Computed values

CF2C(O)O adsorbed on Rh(100) was studied in optB88-vdW//rev-vdW-DF2 (remark: the same calculation in rev-vdW-DF2 missed its lab check), where its formation energy referenced to gas-phase H2O, CH4, HF and H2 equals 3.37 eV. interstitial C near the interface of Al2O3 on 4H-SiC(0001) (5.4 Å into the 4H-SiC from interface 2, the C face, (000-1), of 4H-SiC against Al2O3, bonded to 1 C + 2 Si at charge +2, bonded to 4 Si at charge -2, Fermi level at the VBM of 4H-SiC, against graphite) was studied in HISS (remark: one site in one model; its depth differs with its charge; not checked against measurements), where its formation energy (q = +2) equals 3.49 eV and its formation energy (q = -1) equals 9.43 eV. Within r2SCAN+rVV10//rev-vdW-DF2, adsorbed C atom on N-precovered Ir(111), N precoverage 3.9 × 10¹⁴ cm⁻² (1.03 nm² cell) (remark: the same calculation in rev-vdW-DF2 missed its lab check on clean surfaces) is found to have an energy of formation from CH4(g) and H2(g) of 2.10 eV and a change in adsorption energy relative to the clean surface (positive = weaker binding) of 0.70 eV. Within r2SCAN+rVV10//rev-vdW-DF2, TaBr adsorbed on Ta-precovered (17.9 nm⁻²) Al-terminated Al3Ta(110) (1.4 nm² cell) (remark: the same calculation in rev-vdW-DF2 missed its lab check on clean surfaces) is found to have a formation energy (reference species: Ta(s), HBr(g), H2(g)) of -2.91 eV and a change in adsorption energy relative to the clean surface (positive = weaker binding) of -2.57 eV. interstitial O near the monoclinic ZrO2(001)/amorphous SiO2 interface (3.6 Å into the monoclinic ZrO2 from interface 1, bonded to 1 O + 3 Zr at charge +2, bonded to 3 Zr at charge -2, Fermi level at the VBM of monoclinic ZrO2, against O2 molecules) was studied in r2SCAN meta-GGA (remark: one site in one model; its depth differs with its charge; not checked against measurements), where its formation energy (q = +2) equals -0.11 eV, its formation energy (q = +1) equals 0.86 eV and its formation energy (q = -1) equals 3.11 eV. Within r2SCAN+rVV10//rev-vdW-DF2, H* on Si-terminated Mo3Si(110) with CO* preadsorbed at a coverage of 3.0 nm⁻² (1.35 nm² cell) (remark: the same calculation in rev-vdW-DF2 missed its lab check on clean surfaces) is found to have a H2(g)-referenced formation energy of -0.16 eV and a change in adsorption energy relative to the clean surface (positive = weaker binding) of -0.02 eV. interstitial hydrogen near the interfaces of SiO2 with the two polar faces of Al0.25Ga0.75N (2.4 Å into the amorphous SiO2 from interface 2, the N face, (000-1), of Al0.25Ga0.75N against SiO2, bonded to 1 O at charge +1, bonded to 1 Ga at charge -1, Fermi level at the VBM of Al0.25Ga0.75N, against H2 molecules) was studied in HISS (remark: one site in one model; not checked against measurements), where its formation energy (q = +1) equals -3.20 eV. SiH2Cl on the Co/Si-terminated (100) surface of CoSi at an initial CO coverage of 3.4 nm⁻² (1.17 nm² cell) was studied in RPBE//rev-vdW-DF2 (remark: the same calculation in rev-vdW-DF2 missed its lab check on clean surfaces), where its formation energy referenced to gas-phase SiH4, HCl and H2 equals -1.40 eV and its change in adsorption energy relative to the clean surface (positive = weaker binding) equals -0.01 eV.